When the (100) surface of LaNiRhSn2 [P4/nmm] (4.4 Å film) is calculated with HSE06 (remark: doubtful: it includes the strain energy of another functional's geometry), the surface energy γ is 1.12 J/m^2.
We ran HSE06 on a (001)-oriented Te surface [Pm-3m, cubic] (d_slab = 16.2 Å) (remark: doubtful: it includes the strain energy of another functional's geometry) and found that its surface energy γ is 0.17 J/m^2.
We ran r2SCAN on a (001)-oriented Sc2MoO6 surface [P42/mnm, tetragonal] (d_slab = 9.3 Å) and found that its surface energy γ is 1.40 J/m^2.
We ran HSE12s on a (001)-oriented AgCu4 surface [P4/nmm, tetragonal] (d_slab = 17.1 Å) (remark: doubtful: it includes the strain energy of another functional's geometry) and found that its surface energy γ is 0.80 J/m^2.
We ran HSEsol on a (100)-oriented V2IrTe6 surface [C2/m, monoclinic] (d_slab = 9.6 Å) (remark: doubtful: it includes the strain energy of another functional's geometry) and found that its surface energy γ is 0.54 J/m^2.
When a (100)-oriented Ti2In5 surface [P4/mbm, tetragonal] (d_slab = 9.9 Å) is calculated with LDA (remark: doubtful: it includes the strain energy of another functional's geometry), the surface energy γ is 1.40 J/m^2.
We ran PBEsol on a (110)-oriented ScCuSnS3 surface [Cmc21, orthorhombic] (d_slab = 3.6 Å) and found that its surface energy γ is 0.53 J/m^2.
We ran r²SCAN+rVV10 on a (100)-oriented Ni3Sn surface [I4/mmm, tetragonal] (d_slab = 5.6 Å) and found that its surface energy γ is 2.13 J/m^2.
We ran HSE06 on a (110)-oriented Mn2Ta2O7 surface [C2/m, monoclinic] (d_slab = 10.5 Å) (remark: not the ground state) and found that its surface energy γ is 0.69 J/m^2.
We ran HSE06 on a (001)-oriented Cr3Mn4 surface [I4/mmm, tetragonal] (d_slab = 9.7 Å) (remark: doubtful: it includes the strain energy of another functional's geometry) and found that its surface energy γ is 3.63 J/m^2.
We ran MACE-MPA-0 (machine-learned potential) on a (11-20)-oriented NiCo2Ge2 surface [P-6m2, hexagonal] (d_slab = 5.8 Å) (remark: not the ground state) and found that its surface energy γ is 1.37 J/m^2.
We ran HSE06 on a (001)-oriented AgFeO2 surface [C2/c, monoclinic] (d_slab = 7.4 Å) (remark: doubtful: it includes the strain energy of another functional's geometry) and found that its surface energy γ is 0.05 J/m^2.
We ran MS0 on a (100)-oriented CuCN2 surface [Cmcm, orthorhombic] (d_slab = 7.4 Å) (remark: doubtful: it includes the strain energy of another functional's geometry) and found that its surface energy γ is 0.74 J/m^2.
When a (0001)-oriented Pt2In3 surface [P-3m1, trigonal] (d_slab = 16.6 Å) is calculated with PET-OMAD-S (machine-learned potential), the surface energy γ is 1.00 J/m^2.
When a (101)-oriented Y5CuGa4 surface [P4/mmm, tetragonal] (d_slab = 6.8 Å) is calculated with r²SCAN+SOC (remark: doubtful: it includes the strain energy of another functional's geometry), the surface energy γ is 1.29 J/m^2.
We ran HSE06 on the (010) surface of CuAl2Se3I [Cm] (3.9 Å film) and found that its surface energy γ is 0.32 J/m^2.